a Σ17(410) grain boundary in Cu with O at interstitial site 1 was studied in PET-MAD (a learned potential, grain ang: 18, relaxed ang: 14), where its segregation energy per defect equals -1.04 eV, its grain boundary energy per unit area equals 0.328 J/m² and its excess volume V_ex equals 0.568 Å. a Σ3(111) grain boundary in Cu with S for its roomy atom was studied in PET-MAD (a learned potential), where its segregation energy per defect equals 0.794 eV, its grain boundary energy per unit area equals 2.33 J/m² and its excess volume V_ex equals 2.62 Å. Within r2SCAN, a 2-fold supercell of the (21-30) ruthenium grain boundary with carbon occupying interstice 1 is found to have a segregation energy per defect of -1.37 eV, a grain boundary energy per unit area of 1.51 J/m², an excess volume V_ex of 0.349 Å and a specific resistance AR of 0.6531 fΩ m². Within r2SCAN, a Σ3(111) GB in Rh with Cl and F co-segregated to the large- and small-volume substitutional sites, respectively, in a 3-fold supercell is found to have a segregation energy per defect of -1.24 eV, a grain boundary energy per unit area of -2.00 J/m², an excess volume V_ex of 2.52 Å and a specific resistance AR of 1.504 fΩ m². Within r2SCAN (our DFT code), Σ9(221) Co with C_i at both GB sites 1 and 3 is found to have a segregation energy per defect of -0.527 eV and a grain boundary energy per unit area of 0.376 J/m². a Σ13(510) grain boundary in Cu with C in hole 1 and C for its roomy atom and S for its tight atom was studied in PET-MAD (a learned potential), where its segregation energy per defect equals -0.891 eV and its excess volume V_ex equals 1.25 Å. a Σ3(111) grain boundary in Mo with S in hole 3 was studied in PET-MAD (a learned potential), where its segregation energy per defect equals -2.29 eV, its grain boundary energy per unit area equals -0.331 J/m² and its excess volume V_ex equals 0.897 Å. Within PET-MAD (a learned potential), a 2-fold supercell of the (10-13) ruthenium grain boundary with oxygen occupying interstice 1 is found to have a segregation energy per defect of -0.842 eV and an excess volume V_ex of 0.210 Å. Within PET-MAD (a learned potential), a (10-13) grain boundary in Ru, second form, with S in hole 1 and S for its tight atom is found to have a segregation energy per defect of -0.723 eV, a grain boundary energy per unit area of -0.123 J/m² and an excess volume V_ex of 1.05 Å. Within PET-MAD (a learned potential), the second variant of the Σ17(530) grain boundary in molybdenum with one boron atom in each of interstices 1 and 2 is found to have a segregation energy per defect of -2.78 eV, a grain boundary energy per unit area of -1.12 J/m² and an excess volume V_ex of 0.480 Å. the Σ3 twist (110) copper grain boundary with a single Cu vacancy at the expanded site was studied in r2SCAN, where its segregation energy per defect equals -0.0948 eV, its grain boundary energy per unit area equals 1.46 J/m², its excess volume V_ex equals 0.512 Å and its specific resistance AR equals 0.258 fΩ m². a Σ27(115) grain boundary in Rh with F for its roomy atom and F for its tight atom was studied in PET-MAD (a learned potential), where its segregation energy per defect equals -1.27 eV, its grain boundary energy per unit area equals -0.911 J/m² and its excess volume V_ex equals 1.70 Å. a Σ5(310) grain boundary in Mo with C in hole 1 and S for its tight atom was studied in PET-MAD (a learned potential), where its segregation energy per defect equals -1.91 eV and its excess volume V_ex equals 1.25 Å. Within r2SCAN, a Σ5(210) grain boundary in Cu, second form, with C in hole 1, in a 2-fold cell is found to have a segregation energy per defect of -0.988 eV, a grain boundary energy per unit area of 0.83 J/m², an excess volume V_ex of 0.353 Å and a specific resistance AR of 0.32 fΩ m². Within PET-MAD (a learned potential), a Σ19(116) grain boundary in Cu, second form, with Si in hole 1 and Si in hole 2 and H in hole 3 is found to have a segregation energy per defect of 0.182 eV, a grain boundary energy per unit area of 1.04 J/m² and an excess volume V_ex of 0.839 Å. Within PET-MAD (a learned potential), a (20-23) grain boundary in Ru (structure 2) with a vacancy at the tight site in a 2-fold supercell is found to have a segregation energy per defect of -0.967 eV, a grain boundary energy per unit area of 2.00 J/m² and an excess volume V_ex of 0.283 Å. Within r2SCAN (VASP, on a learned potential's structure, coarse mesh), a Σ3(112) grain boundary in Ir with Cl in hole 1 is found to have a segregation energy per defect of -2.67 eV. Within PET-MAD (a learned potential), a Σ13(510) grain boundary in W with P in hole 1 and S for its roomy atom is found to have a segregation energy per defect of -2.89 eV and an excess volume V_ex of 1.26 Å. Within r2SCAN, a Σ3(112) grain boundary in Mo with C at interstitial site 1 is found to have a segregation energy per defect of -1.54 eV, a grain boundary energy per unit area of -1.35 J/m², an excess volume V_ex of 0.482 Å and a specific resistance AR of 1.048 fΩ m². a (11-23) GB in Ru with C occupying interstitial site 1 and S substituting for Ru at the expanded site was studied in PET-MAD (a learned potential), where its segregation energy per defect equals -1.17 eV, its grain boundary energy per unit area equals 0.269 J/m² and its excess volume V_ex equals 1.03 Å. Within PET-MAD (a learned potential), the Rh Σ27(115) GB with P segregated to both interstitial positions 1 and 2 is found to have a segregation energy per defect of -1.61 eV, a grain boundary energy per unit area of -1.48 J/m² and an excess volume V_ex of 1.32 Å. the Mo Σ3(112) GB with interstitial O (site 3) and substitutional S (large-volume site) in a 2× supercell was studied in PET-MAD (a learned potential), where its segregation energy per defect equals -1.24 eV, its grain boundary energy per unit area equals -1.04 J/m² and its excess volume V_ex equals 0.827 Å. a Σ3(111) GB in Rh with S segregated to one large-volume and one small-volume substitutional site per 2-fold supercell was studied in PET-MAD (a learned potential), where its segregation energy per defect equals -0.874 eV, its grain boundary energy per unit area equals -2.19 J/m² and its excess volume V_ex equals 1.92 Å. Within LDA (VASP, on a learned potential's structure, mesh ang: 40), the Cu Σ5(310) GB with two O interstitials (sites 1 and 2) and one C interstitial (site 3) is found to have a segregation energy per defect of -0.982 eV and a grain boundary energy per unit area of -1.35 J/m².